Simulation summary

At the r2SCAN meta-GGA level, ScBiO4 (Cmmm) (+1% biaxial strain in the (010) plane) shows an onset of strong absorption (10 per μm) of 2.410 eV, a reflectance at 589 nm of 19.23 % and a refractive index at 589 nm of 2.507.
According to r2SCAN meta-GGA, Nb2VPd12 (I4/m) has a formation energy of -0.32 eV/atom.
At the DFT (PBEsol) level, Ti2O3 (Ia-3) shows a bulk modulus of 206 GPa. When Ti2O3 (R-3c) is measured, the bulk modulus is 208 GPa.
At the HSE06+D3(BJ) level, HfSnSe2Te2 (Cm) shows a calculated band gap of 0.00 eV.
According to r2SCANh, LaPS (Pnma) (-1.5% uniaxial strain along [100]) has a calculated band gap of 0.91 eV.
According to PBEsol+SOC, Pt4CoAl5 (P4/mmm) has a density of states within about 0.2 eV of the Fermi level of 0.388 states/eV per atom, a largest spin moment on one atom of 0.663 μB and a largest orbital moment on one atom, in size of 0.028 μB.
At the PET-OMAD-S (machine-learned potential) level, La2TiN2Te2 (I4/mmm) shows a lowest optical phonon at the zone centre (negative if imaginary) of -49.40 cm⁻¹.
At the r2SCAN meta-GGA level, Cd2Hf7O16 (R-3) shows a volume of 12.1 Å³/atom.
According to SevenNet-l3i5 (machine-learned potential), Ge3Sn2SeTe4 (Imm2) (+2% biaxial strain in the (001) plane) has an energy relative to the unstrained cell of 5.825 meV/atom and a mean in-plane stress, positive in tension of 1.577 GPa.
At the SevenNet-l3i5 (machine-learned potential) level, TlGa2 (I4/mmm) shows an elastic constant C11 of 30.89 GPa, an elastic constant C12 of 30.76 GPa, an elastic constant C13 of 26.34 GPa, an elastic constant C33 of 32.82 GPa and an elastic constant C44 of 0.97 GPa.
According to GFN1-xTB (tight binding), Bi3SbSe2Te4 (Pm) (+1% biaxial strain in the (010) plane) has an energy relative to the unstrained cell of 1.485 meV/atom and a mean in-plane stress, positive in tension of 0.754 GPa.
According to HSE12s, HfZr2Pt2NiAl3 (Ima2) has a calculated band gap of 0.00 eV.